Simulation summary

crystal; symmetry; system; theory; result
orthorhombic Al4P2BiSb; Pmm2; -1.2% uniaxial strain along [010]; PBE0; calculated smallest direct gap 1.610 eV
Mo3WS8; Imm2; -; PET-OMAD-S+D3(BJ) (machine-learned potential); bulk modulus B 82 GPa
InGaAlN3; Cm; -; DFT-PBE; "distance from aluminum to the closest atom in its first coordination shell 1.860 angstrom; maximum first-shell bond length around aluminum 1.966 angstrom"
rhombohedral Sc4InN5; R3m; -; DFT-PBE; mean atomic volume 14.9 Å^3/atom